Calculated properties

According to PBE+D3(BJ), TaMoS2Se2 (P3m1, No. 156) (P = 1.5 GPa) has an electronic DOS in a window of about ±0.2 eV centered on the Fermi energy of 0.437 states/eV per atom.
According to revPBE, Ta2Nb2C2TeS (Pmm2) (+3% uniaxial strain along [010], other dimensions held) has an electronic DOS in a window of about ±0.2 eV centered on the Fermi energy of 0.355 states/eV per atom, a strain energy per atom of 13.75 meV atom⁻¹ and a uniaxial stress (tension positive) of 9.589 GPa.
According to PBE+D3(BJ), GaVS2Se2 (P2/m, No. 10) (shear strain of +5.4% between the [010] and [100] directions) has an electronic DOS in a window of about ±0.2 eV centered on the Fermi energy of 0.515 states/eV per atom, a degree of spin polarisation around EF of 23.93 %, a largest single-site spin moment (m_max) of 0.468 μB, a strain energy per atom of 1.937 meV atom⁻¹ and a τ of 0.585 GPa.
According to LDA, lanthanum gold cadmium germanide (La2Au4CdGe) (R-3m, No. 166) has an electronic DOS in a window of about ±0.2 eV centered on the Fermi energy of 0.471 states/eV per atom.